First-principles data

| Crystal | Symmetry | Case | Theory | Remark | Result |
|---|---|---|---|---|---|
| Zn2H2O | I-4m2 | - | DFT-r2SCAN | - | modulus of rigidity 19 GPa; Young's modulus E 45 GPa |
| orthorhombic indium monosulfide | - | - | DFT-r2SCAN | - | high-frequency dielectric constant ε∞ (r2SCAN) 8.87 |
| cadmium metaarsenate | P-31m | - | r2SCAN+rVV10 | - | theoretical density 6.03 g/cm³; ΔE vs. competing phases -79 meV per atom; atomization energy per atom 4.20 eV/atom |
| Na3V(SO4)3 | R3c | - | DFT-r2SCAN | - | magnetic moment 0.00 Bohr magnetons per atom |
| MnRuAl2 | Fm-3m | - | DFT-r2SCAN | - | E_f -0.54 eV/atom |
| NbMo4As4 | I4/m | - | DFT-r2SCAN | - | calculated bandgap 0.00 eV |
| Na2TbAu2Te4 | C2/m | - | DFT-r2SCAN | 4f levels left out | calculated bandgap 0.00 eV |
| ordered Ga0.75Al1.25O3 | R3 | potassium interstitial (K_i) | r2SCAN, against HSE06's band edges | - | donor energy level below the bottom of the conduction band 1.43 eV; depth ΔE of the deepest defect level from the closer of Ec and Ev 1.43 eV |